First-principles data

According to harmonic transition-state theory on RPBE//rev-vdW-DF2, the decomposition of adsorbed Al(acac) to adsorbed Al and adsorbed acac on the (111) surface of platinum (acac: acetylacetonate) has a lg(k_fwd/s⁻¹) at 200 °C of -20.5, a lg(k_fwd/s⁻¹) at 300 °C of -14.7, a lg(k_fwd/s⁻¹) at 400 °C of -10.7 and a log₁₀(k_−1/s⁻¹), reverse step, per site with θ = 1 for each reacting adsorbate, T = 300 °C of 12.8.
At the harmonic transition-state theory on RPBE//rev-vdW-DF2 level, the reaction Ru(CH2CHCH2)2(cod)* → Ru(cyclo[CCH2CH2CHCHCH2CH2CH])(CH2CHCH2)2* + H* on Ru(0001) precovered with 10.1 H per nm² (1.59 nm² cell, cod: 1,5-cyclooctadiene) (remark: the search may have missed a lower arrangement of the layer; may be too fast, as any rise to the separated fragments isn't counted; the reactant is unbound in this method, so this means little) shows a lg(k_fwd/s⁻¹) at 200 °C of -5.4, a lg(k_fwd/s⁻¹) at 300 °C of -2.3 and a lg(k_fwd/s⁻¹) at 400 °C of 0.0.
According to harmonic transition-state theory on optB88-vdW//rev-vdW-DF2, the reaction Mo(PF3)2* → Mo(PF3)* + PF3* on Mo/Si-terminated tetragonal MoSi2(110) (remark: the same calculation in rev-vdW-DF2 missed its lab check on barriers; a ligand is bound by another atom than usual; no saddle was found on the path) has a lg(k_fwd/s⁻¹) at 200 °C of 11.5, a lg(k_fwd/s⁻¹) at 300 °C of 11.9, a lg(k_fwd/s⁻¹) at 400 °C of 12.2 and a log₁₀(k_−1/s⁻¹), reverse step, per site with θ = 1 for each reacting adsorbate, T = 300 °C of 9.9.
At the harmonic transition-state theory on r²SCAN+rVV10//rev-vdW-DF2 level, the reaction CH3OH* → CH3* + OH* on Rh(111) precovered with 1.3 hfac per nm² (1.57 nm² cell, hfac: hexafluoroacetylacetonate) (remark: the same calculation in rev-vdW-DF2 missed its lab check on clean surfaces' barriers; the barrier may be too high, as the path starts above the reactants' lowest state; the slab's lower magnetic state isn't used) shows a lg(k_fwd/s⁻¹) at 200 °C of -9.6, a lg(k_fwd/s⁻¹) at 300 °C of -5.5, a lg(k_fwd/s⁻¹) at 400 °C of -2.6, a log₁₀(k_−1/s⁻¹), reverse step, per site with θ = 1 for each reacting adsorbate, T = 300 °C of -7.9 and a log10 of the reactive sticking coefficient at 300 °C, neglecting site blocking by the layer of -11.3.
According to harmonic transition-state theory on r²SCAN+rVV10//rev-vdW-DF2, the reaction COOH* → CO2* + H* on Al/Cu-terminated θ-CuAl2(101) (remark: the same calculation in rev-vdW-DF2 missed its lab check on barriers) has a lg(k_fwd/s⁻¹) at 200 °C of 3.9, a lg(k_fwd/s⁻¹) at 300 °C of 5.5, a lg(k_fwd/s⁻¹) at 400 °C of 6.6 and a log₁₀(k_−1/s⁻¹), reverse step, per site with θ = 1 for each reacting adsorbate, T = 300 °C of 2.1.
At the harmonic transition-state theory on optB88-vdW//rev-vdW-DF2 level, the reaction SiH3N(CH3)2* → N(CH3)2* + SiH3* on Ru/Si-terminated CsCl-type RuSi(110) precovered with 4.1 N(CH3)2 per nm² (surface cell area 0.97 nm²) (remark: the same calculation in rev-vdW-DF2 missed its lab check on clean surfaces' barriers; the surface itself rearranges; the layer rearranges into a higher form than its reference, and a lower one may exist; a pose with a barely broken bond is lower; an adsorbed state may be short-lived; the saddle has no imaginary mode on a rigid slab; may be too fast, as any rise to the separated fragments isn't counted; further bonds break past the saddle) shows a lg(k_fwd/s⁻¹) at 200 °C of -6.0, a lg(k_fwd/s⁻¹) at 300 °C of -3.0 and a lg(k_fwd/s⁻¹) at 400 °C of -0.8.
At the harmonic transition-state theory on optB88-vdW//rev-vdW-DF2 level, the reaction AlH(N(CH3)2)* → AlH* + N(CH3)2* on Al-terminated D023-ZrAl3(110) (remark: the same calculation in rev-vdW-DF2 missed its lab check on barriers) shows a lg(k_fwd/s⁻¹) at 200 °C of 5.4, a lg(k_fwd/s⁻¹) at 300 °C of 6.9, a lg(k_fwd/s⁻¹) at 400 °C of 7.9 and a log₁₀(k_−1/s⁻¹), reverse step, per site with θ = 1 for each reacting adsorbate, T = 300 °C of 6.5.
According to harmonic transition-state theory on RPBE//rev-vdW-DF2, MoO2Cl2(ads) → MoO2Cl(ads) + Cl(ads) on Mo(321) at a CO precoverage of 7.2 nm⁻² (surface cell area 1.11 nm²) (remark: the layer rearranges into a higher form than its reference, and a lower one may exist; it may split as it lands; the barrier may be too high, as the path starts above the reactants' lowest state; the surface itself rearranges; may be too fast, as any rise to the separated fragments isn't counted) has a lg(k_fwd/s⁻¹) at 200 °C of 1.7, a lg(k_fwd/s⁻¹) at 300 °C of 3.7 and a lg(k_fwd/s⁻¹) at 400 °C of 5.1.
According to harmonic transition-state theory on rev-vdW-DF2, the reaction RuCp2* → Ru(Cp)* + (Cp)* on Al-terminated RuAl(100) precovered with 6.2 CH3 per nm² (surface cell area 1.61 nm²) (remark: this method missed its lab check on clean surfaces' barriers; the saddle has no imaginary mode on a rigid slab; a lower path may have been missed; DFT didn't follow the whole path; may be too fast, as any rise to the separated fragments isn't counted) has a lg(k_fwd/s⁻¹) at 200 °C of -10.8, a lg(k_fwd/s⁻¹) at 300 °C of -6.8, a lg(k_fwd/s⁻¹) at 400 °C of -3.9 and a log10 of the reactive sticking coefficient at 300 °C, neglecting site blocking by the layer of -18.1.
According to harmonic transition-state theory on rev-vdW-DF2, the surface reaction SiBrCl(ads) → SiCl(ads) + Br(ads) on ScSi(010) with mixed Sc/Si termination (c < a < b) (remark: this method missed its lab check on barriers; the saddle is mainly another motion than the bond's breaking) has a lg(k_fwd/s⁻¹) at 200 °C of 12.1, a lg(k_fwd/s⁻¹) at 300 °C of 12.1 and a lg(k_fwd/s⁻¹) at 400 °C of 12.2.
According to harmonic transition-state theory on rev-vdW-DF2, the splitting of SiFN(CH3)2* into N(CH3)2* and SiF* on the Mo5Si3(110) surface with silicon as the outermost layer (remark: this method missed its lab check on barriers) has a lg(k_fwd/s⁻¹) at 200 °C of 1.5, a lg(k_fwd/s⁻¹) at 300 °C of 3.3, a lg(k_fwd/s⁻¹) at 400 °C of 4.5 and a log₁₀(k_−1/s⁻¹), reverse step, per site with θ = 1 for each reacting adsorbate, T = 300 °C of 2.3.
At the harmonic transition-state theory on r²SCAN+rVV10//rev-vdW-DF2 level, H loss from SiH3N(CH3)2* to give SiH2N(CH3)2* and H* on the Si-terminated (111) facet of CoSi2 already carrying 5.4 Co adatoms per nm² (surface cell area 1.12 nm²) (remark: the same calculation in rev-vdW-DF2 missed its lab check on clean surfaces' barriers; may include the slab's own magnetism; an adsorbed state may be short-lived; it may split as it lands; no saddle was found on the path; may be too fast, as any rise to the separated fragments isn't counted) shows a lg(k_fwd/s⁻¹) at 200 °C of 13.0, a lg(k_fwd/s⁻¹) at 300 °C of 13.1 and a lg(k_fwd/s⁻¹) at 400 °C of 13.1.
At the harmonic transition-state theory on optB88-vdW//rev-vdW-DF2 level, the reaction SiHN(C(CH3)(NCH3))(CH3)* ⟶ SiN(C(CH3)(NCH3))(CH3)* + H* on a NiSi(010) slab terminated by Ni and Si (cell axes ordered b < a < c) (remark: the same calculation in rev-vdW-DF2 missed its lab check on barriers) shows a lg(k_fwd/s⁻¹) at 200 °C of 7.4, a lg(k_fwd/s⁻¹) at 300 °C of 8.5, a lg(k_fwd/s⁻¹) at 400 °C of 9.3 and a log₁₀(k_−1/s⁻¹), reverse step, per site with θ = 1 for each reacting adsorbate, T = 300 °C of 6.1.
At the harmonic transition-state theory on r²SCAN+rVV10//rev-vdW-DF2 level, the reaction PF2O* → PFO* + F* on Co(0001) (remark: the same calculation in rev-vdW-DF2 missed its lab check on barriers) shows a lg(k_fwd/s⁻¹) at 200 °C of 1.7, a lg(k_fwd/s⁻¹) at 300 °C of 3.8, a lg(k_fwd/s⁻¹) at 400 °C of 5.2 and a log₁₀(k_−1/s⁻¹), reverse step, per site with θ = 1 for each reacting adsorbate, T = 300 °C of 6.0.
According to harmonic transition-state theory on optB88-vdW//rev-vdW-DF2, TiI4* → TiI3* + I* on Al3Ti(110), Al-terminated, 3.6 CH3CH(CH2)CH3 nm⁻² precoverage (surface cell area 1.4 nm²) (remark: the same calculation in rev-vdW-DF2 missed its lab check on clean surfaces' barriers; it may split as it lands; may be too fast, as any rise to the separated fragments isn't counted) has a lg(k_fwd/s⁻¹) at 200 °C of 2.3, a lg(k_fwd/s⁻¹) at 300 °C of 4.1 and a lg(k_fwd/s⁻¹) at 400 °C of 5.3.
At the harmonic transition-state theory on RPBE//rev-vdW-DF2 level, the reaction CH3CCHCCH3* → CH3CCHCCH2* + H* on Al-terminated NiAl(100) shows a lg(k_fwd/s⁻¹) at 200 °C of 0.3, a lg(k_fwd/s⁻¹) at 300 °C of 2.5, a lg(k_fwd/s⁻¹) at 400 °C of 4.0 and a log₁₀(k_−1/s⁻¹), reverse step, per site with θ = 1 for each reacting adsorbate, T = 300 °C of 3.8.